First-principles data

* Ca3LaAl8 (R3m, rhombohedral), neutral aluminum vacancy (site 4 of 4), 48-atom supercell, elemental reference states: r2SCAN+SOC formation enthalpy 1.49 eV
* Ba2HfS4 (P21/m, monoclinic), neutral sulfur vacancy (site 3 of 3), 28-atom supercell, elemental reference states: r2SCAN-L (remark: doubtful: it includes the strain energy of another functional's geometry) formation enthalpy 4.66 eV
* Ga4Al6P5Sb5 (P1, triclinic), neutral antimony vacancy (site 3 of 5), 40-atom supercell, elemental reference states: r2SCAN+D4 (remark: doubtful: it includes the strain energy of another functional's geometry) formation enthalpy 3.57 eV
* MnFe2PtNi2 (P4mm), neutral Fe vacancy (next to 4 Fe, 4 Ni and 4 Pt), 54-atom cell, from the pure elements: PBEsol (remark: not the ground state) formation enthalpy 1.81 eV
* NbPd6Zn (P4/mmm), neutral Nb-on-Zn antisite, 32-atom cell, from the pure elements: PBEsol formation enthalpy -0.22 eV
* TaMo3S7Te (P3m1, trigonal), neutral sulfur vacancy (site 1 of 7), 36-atom supercell, elemental reference states: optB88-vdW (remark: doubtful: it includes the strain energy of another functional's geometry) formation enthalpy 3.40 eV
* Na3AlAs2 (Ibam, orthorhombic), neutral aluminum vacancy, 48-atom supercell, elemental reference states: r2SCAN formation enthalpy 3.80 eV
* Ge5S2Se2Te (Cm), neutral Te-on-Se antisite (site 2 of 2), 30-atom cell, from the pure elements: PET-MAD-S 1.6 (machine-learned potential) (remark: doubtful: it relaxed to a cell whose proportions differ from the given one's by over 8%) formation enthalpy 0.36 eV
* Mo2N3 (Cm), neutral N interstitial, 30-atom cell, N-rich: r2SCAN formation enthalpy 3.72 eV
* CaMgIn (Pnma, orthorhombic), neutral calcium vacancy, 24-atom supercell, elemental reference states: r2SCAN formation enthalpy 2.37 eV
* Ba4Ag3Ga (Pmm2, orthorhombic), neutral barium vacancy (next to 6 Ag and 1 Ga), 32-atom supercell, elemental reference states: r2SCAN formation enthalpy 1.58 eV
* Hf3NbV8 (Cm), neutral Hf vacancy (next to 3 Hf, 1 Nb and 12 V), 36-atom cell, from the pure elements: r2SCAN formation enthalpy 3.71 eV